Calculated properties

1. ZrPd8 in I4/mmm: r2SCAN meta-GGA atomic volume 15.4 A^3/atom